DFT results

r2SCAN meta-GGA gives Sr4P2BrI (R-3m) a lowest zone-center optical phonon frequency (negative if imaginary) of 38.93 1/cm, a ⟨ε_∞⟩ of 4.958 and a directionally averaged long-wavelength refractive index of 2.227.
DFT (PBEsol) gives RbNaZrF6 (P312) a lowest zone-center optical phonon frequency (negative if imaginary) of 62.46 1/cm, a ⟨ε_∞⟩ of 1.930, a directionally averaged long-wavelength refractive index of 1.389 and a double refraction (n_e − n_o) of -0.016.
r2SCAN meta-GGA predicts that Cd4ZnSe5 (#166) has a ρ of 6.830 g/cm³, an average nearest-neighbor distance of 2.793 Å, a cell length a of 3.964 Å, a cell length c of 48.78 Å and an average of the 6 shortest interatomic distances from the Cd site of 2.832 Å.
HSE06 hybrid DFT gives Nb3W2Mo (#38) a volume of 16.5 A^3/atom.